DFT results

Formula & Symmetry & Method & Remark & Energy of mixing from NaAg2BiBr6 and NaAg2BiCl6 in the R3 structure [meV/atom] \\
\hline
NaAg2BiBr4Cl2 & P1 & rVV10 & doubtful: it includes the strain energy of another functional's geometry & 1.045 \\